{"compound": "cubic strontium hafnium oxide", "space_group": "Pm-3m, No. 221", "method": "DFT-PBEsol", "conduction-band effective mass [m₀]": 0.46}
{"compound": "Al2PSb", "space_group": "P3m1, No. 156", "system": "-1% [11-20] uniaxial strain", "method": "MS2", "conduction-band effective mass [m₀]": 0.19}
{"compound": "In2AlGaO6 (indium aluminum gallium oxide)", "space_group": "R3, No. 146", "system": "(0001) in-plane biaxial strain of -1%", "method": "DFT-PBE", "conduction-band effective mass [m₀]": 0.22}
{"compound": "Mg2GeSiO6", "space_group": "R3", "system": "-3.6% biaxial strain in the (0001) plane", "method": "DFT-PBEsol", "conduction-band effective mass [m₀]": 0.42}
{"compound": "Cs2Te3 (cesium telluride)", "space_group": "Cmc2_1, No. 36", "method": "DFT-r2SCAN", "conduction-band effective mass [m₀]": 0.43}
{"compound": "ZnMgSeTe", "space_group": "Pmm2, No. 25", "method": "WC", "conduction-band effective mass [m₀]": 0.13}
{"compound": "BiInScLaO6", "space_group": "Pm, No. 6", "method": "DFT-PBEsol", "remark": "doubtful", "conduction-band effective mass [m₀]": 1.38}
{"compound": "InGa5Te6 (indium gallium telluride)", "system": "two-dimensional crystal, +2.4% in-plane biaxial strain", "method": "PBEsol+D3(BJ)", "conduction-band effective mass [m₀]": 0.21}